DFT results

Compound & Symmetry & Case & Theory & Remark & Result \\
\hline
Ta2Ti3CN4 & Cm & - & GGA-PBEsol & - & D(E) averaged from about 0.2 eV below to about 0.2 eV above E_F 0.583 states/eV per atom \\
Ca2RuNbO6 & #87 & constrained to the Sr2RuNbO6 lattice & GGA-PBE & - & D(E) averaged from about 0.2 eV below to about 0.2 eV above E_F 0.393 states/eV per atom; spin polarization around the Fermi energy -94.89 %; highest spin moment of any atom 0.605 Bohr magnetons \\
GeC7 & #187 & - & GFN1-xTB (tight binding) & - & D(E) averaged from about 0.2 eV below to about 0.2 eV above E_F 0.101 states/eV per atom \\
VCrB7C & #6 & (001)-plane biaxial strain: +0.75% & WC & - & D(E) averaged from about 0.2 eV below to about 0.2 eV above E_F 0.132 states/eV per atom; E(ε) − E(0) 1.780 meV/atom; ⟨σ_∥⟩ (tension positive) 4.683 GPa \\
AsTe & #225 & (001)-plane biaxial strain: +0.5% & rev-vdW-DF2 & - & D(E) averaged from about 0.2 eV below to about 0.2 eV above E_F 0.578 states/eV per atom; mean Fermi velocity ⟨v_F⟩ 14.30 10⁵ m/s; E(ε) − E(0) 0.655 meV/atom; ⟨σ_∥⟩ (tension positive) 0.757 GPa \\
MnFe2Pt & #25 & (100)-plane biaxial strain: +1% & GGA-PBE & - & D(E) averaged from about 0.2 eV below to about 0.2 eV above E_F 0.790 states/eV per atom; spin polarization around the Fermi energy -16.87 %; highest spin moment of any atom 3.357 Bohr magnetons \\
TaGe & F-43m & - & GGA-PBEsol & - & D(E) averaged from about 0.2 eV below to about 0.2 eV above E_F 0.818 states/eV per atom; mean Fermi velocity ⟨v_F⟩ 3.832 10⁵ m/s \\
AgAu2 & #71 & (001)-plane biaxial strain: -3% & GGA-PBE & - & D(E) averaged from about 0.2 eV below to about 0.2 eV above E_F 0.277 states/eV per atom; mean Fermi velocity ⟨v_F⟩ 11.85 10⁵ m/s \\
Cu3Pd3Sb2 & I-4m2 & - & GGA-PBE & - & D(E) averaged from about 0.2 eV below to about 0.2 eV above E_F 0.508 states/eV per atom \\
D03 Ni3Sn & - & - & r²SCAN & - & D(E) averaged from about 0.2 eV below to about 0.2 eV above E_F 0.668 states/eV per atom; mean Fermi velocity ⟨v_F⟩ 4.936 10⁵ m/s \\
PbSnTe2 & #51 & (001)-plane biaxial strain: -1% & optB88-vdW & doubtful & D(E) averaged from about 0.2 eV below to about 0.2 eV above E_F 0.066 states/eV per atom \\
Fe2RuPb & #225 & constrained to the Fe2RuGa lattice & GGA-PBEsol & - & D(E) averaged from about 0.2 eV below to about 0.2 eV above E_F 1.157 states/eV per atom; mean Fermi velocity ⟨v_F⟩ 2.270 10⁵ m/s; spin polarization around the Fermi energy -36.19 %; highest spin moment of any atom 1.679 Bohr magnetons \\
CsScBr3 & #194 & constrained to the CsTiBr3 lattice & GGA-PBEsol & - & D(E) averaged from about 0.2 eV below to about 0.2 eV above E_F 0.396 states/eV per atom \\
Cs2BiPb3 & #166 & - & r²SCAN & doubtful & D(E) averaged from about 0.2 eV below to about 0.2 eV above E_F 0.524 states/eV per atom \\
LiLaBi2 & P4/nmm & -0.75% uniaxial strain along [110] & rSCAN & doubtful & D(E) averaged from about 0.2 eV below to about 0.2 eV above E_F 0.186 states/eV per atom \\
TaVW2 & #47 & - & optB88-vdW & - & D(E) averaged from about 0.2 eV below to about 0.2 eV above E_F 0.914 states/eV per atom; mean Fermi velocity ⟨v_F⟩ 4.957 10⁵ m/s \\